First-principles data

Cu3Au-type TaIr3(111) surface by DFT-r2SCAN => r²SCAN adsorption energy of H2O -0.96 eV, r²SCAN adsorption energy of NH3 -1.35 eV, r2SCAN adsorption energy difference (H2O minus NH3) 0.387 eV
K2CoV2O7 in P-421m, (001) surface by r²SCAN+U => ΔE_H* (anion site) 0.10 eV
Cu8Ga7AsO16 in No. 12 by r²SCANh => atomic volume 11.1 Å^3/atom
VCrGeC in P-3m1 by DFT-r2SCAN => magnetic moment per atom 0.00 μ_B/atom
PbSb2O6-type CaSb2O6 by the study of doping limits (r²SCAN, against HSE06's band edges) => CBM energy minus n-type Fermi-level pinning energy -0.53 eV, p-type doping limit relative to the valence band maximum 1.27 eV
Mg3Te2Se in Cmc21 by DFT-HSE06 => calculated min. direct gap 3.37 eV, calculated E_gap with SO coupling 3.13 eV
IrZn4 in No. 87 by DFT-PBEsol => K_0 143 GPa
YPdIn in No. 189, NSP calculation by DFT-r2SCAN => mass density 7.88 g/cm3, cohesive energy 4.45 eV atom⁻¹, density of states at the Fermi energy 0.754 per eV per atom
pyrochlore Pr2Sn2O7, U: 5, valence: 3 by r²SCAN+U, with Pr³⁺ and U = 5 eV => highest filled 4f level in r2SCAN+U -1.0 eV, bottom of the unoccupied 4f states (r2SCAN+U) 4.7 eV
BaHo2O4 in No. 62 by DFT-r2SCAN => formation energy from the elements -3.64 eV atom⁻¹
chalcopyrite CdSiP2 by DFT-HSE06 => atomic volume 21.2 Å^3/atom
Cu2Mn3O8 in No. 12 by r²SCAN+U => K_0 159 GPa